DFT results

BeZnSi2Bi4 (No. 82)
functional: N12
bulk modulus B: 44 GPa

Cd2Zn2S3Se (No. 160)
functional: DFT (PBEsol)
bulk modulus B: 65 GPa

TaW5 (No. 65)
functional: DFT (PBEsol)
bulk modulus B: 305 GPa

K4Ca2Cd2BiSb3 (No. 42)
functional: PET-MAD-S 1.6 (machine-learned potential)
bulk modulus B: 21 GPa

CaCdBi (No. 139)
functional: BEEF-vdW
bulk modulus B: 33 GPa

Ti4AgAl5 (No. 123)
functional: DFT (PBEsol)
bulk modulus B: 119 GPa

hcp gold (No. 194)
functional: DFT (PBEsol)
bulk modulus B: 173 GPa
experimental value: Au (fcc, Fm-3m): bulk modulus 180 GPa

Cs2NaSbSe4 (No. 121)
functional: DFT (PBEsol)
bulk modulus B: 15 GPa

Mg3HgO4 (No. 187)
functional: DFT (PBEsol)
bulk modulus B: 116 GPa

K2RbBiF6 (No. 146)
functional: SevenNet-l3i5 (machine-learned potential)
bulk modulus B: 26 GPa

Cs2Na2HgP2 (No. 166)
functional: DFT (PBEsol)
bulk modulus B: 16 GPa

TlGeSbBr6 (No. 149)
functional: DFT (PBEsol)
bulk modulus B: 16 GPa